First-principles data

## Li2Ni2Ga3 (Cmmm)
DFT (r2SCAN) results
ΔHf: -0.29 eV per atom

## MnNiRh2Ga2(1 3 2) surface (#71)
DFT (r2SCAN) results
surface formation energy: 1.64 J/m2